r2SCAN on HSE06 geometries predicts that a defect pair of a Hf dopant on a La site and a La vacancy in A-La2O3 (charge -3, spin 1/2, about C1 symmetry, nucleus: La with 7 O at 2.32 to 2.76 Å, 3.86 Å from the atom with the most spin) (remark: not fully relaxed; probably depends on the cell's size) has a local spin population from Voronoi analysis of 0.007 electrons.
r2SCAN on HSE06 geometries gives a defect pair of a Ge dopant on a Si site and a vanadium dopant on a Si site in 4H-SiC (P63mc) (4H polytype, charge 0, spin 1/2, on the hexagonal site of Si and the quasi-cubic site of Si, about Cs symmetry, nucleus: Si with 4 C at 1.87 to 1.89 Å, 3.05 Å from the atom with the most spin, mean of 2 alike) a local spin population from Voronoi analysis of 0.008 electrons.
PBEsol on HSE06 geometries gives a Tc dopant on an Al site in w-AlN (charge -2, spin 2, about Cs symmetry, nucleus: Tc with 4 N at 2.13 to 2.28 Å, part of the defect and with the most spin) a local spin population from Voronoi analysis of 2.694 electrons.
DD-PBE0 on HSE06 geometries predicts that a defect pair of an Y dopant on a Hf site and interstitial Cu in m-HfO2 (charge +1, spin 1/2, about C1 symmetry, nucleus: Hf with 7 O at 2.05 to 2.23 Å and 1 Cu at 2.55 Å, 2.55 Å from the atom with the most spin) has a local spin population from Voronoi analysis of -0.006 electrons.
HSE06 gives interstitial Fe in diamond-cubic Ge (Fd-3m) (at the measured lattice, charge +1, spin 3/2, about C3v symmetry, nucleus: Ge with 4 Ge at 2.45 to 2.53 Å and 1 Fe at 2.79 Å, 2.79 Å from the atom with the most spin, mean of 3 alike) a local spin population from Voronoi analysis of 0.005 electrons, a s-orbital spin population in the atom's PAW sphere of 0.003 electrons and a spin-up minus spin-down p occupation in the atom's PAW sphere of 0.003 electrons.
DD-PBE0 on HSE06 geometries gives an Ag dopant on a Si site in β-Si3N4 (P63/m) (charge -1, spin 1, about Cs symmetry, nucleus: Si with 4 N at 1.69 to 1.74 Å, 3.19 Å from the atom with the most spin, mean of 2 alike) a local spin population from Voronoi analysis of 0.008 electrons.
r2SCAN on HSE06 geometries gives a Ru dopant on a Sn site in cassiterite (SnO2) (charge +1, spin 3/2, about D2h symmetry, nucleus: Sn with 6 O at 2.04 to 2.12 Å, 3.2 Å from the atom with the most spin, mean of 2 alike) a local spin population from Voronoi analysis of 0.013 electrons.
r2SCAN on HSE06 geometries gives Au on Si's site next to interstitial Na in diamond cubic Si (Fd-3m) (charge -1, spin 1/2, about C1 symmetry, nucleus: Si with 3 Si at 2.34 to 2.42 Å, 1 Au at 2.50 Å and 1 Na at 2.77 Å, with the most spin) a local spin population from Voronoi analysis of 0.262 electrons.
PBEsol on HSE06 geometries gives a Mn dopant on a Hf site in hafnon (HfSiO4) (charge +2, spin 5/2, about Cs symmetry, nucleus: Hf with 8 O at 2.07 to 2.34 Å, 3.37 Å from the atom with the most spin) a local spin population from Voronoi analysis of 0.002 electrons.
r2SCAN on HSE06 geometries gives Ti on Ga's site in zinc-blende GaP (F-43m) (charge -1, spin 1, about Td symmetry, nucleus: P with 3 Ga at 2.33 Å and 1 Ti at 2.45 Å, 2.45 Å from the atom with the most spin, mean of 4 alike) a local spin population from Voronoi analysis of 0.027 electrons.
DD-PBE0 on HSE06 geometries gives a defect pair of a Ge dopant on an Y site and a Si dopant on an Y site in cubic Y2O3 (charge +1, spin 1/2, on the Y site with 6 O at a mean 2.28 Å and the Y site with 6 O at a mean 2.28 Å, about C1 symmetry, nucleus: Si with 4 O at 1.66 to 1.69 Å, part of the defect, 3.97 Å from the atom with the most spin) (remark: this charge is never the stable one) a local spin population from Voronoi analysis of 0.001 electrons.
r2SCAN on HSE06 geometries gives a defect pair of an Al dopant on a Hf site and an Al dopant on a Zr site in HfZrO4 (Pc) (polar orthorhombic phase, Hf and Zr in alternate (001) planes, charge -1, spin 1/2, about C1 symmetry, nucleus: Hf with 7 O at 2.00 to 2.42 Å, 2.42 Å from the atom with the most spin) (remark: this charge is never the stable one) a local spin population from Voronoi analysis of -0.008 electrons.